DFT results

According to BEEF-vdW, PSc2 (P4/nmm) has a volume of 18.5 Å³/atom.
According to GGA-PBEsol, CaGePtSi2 (I4mm) has a volume of 18.1 Å³/atom.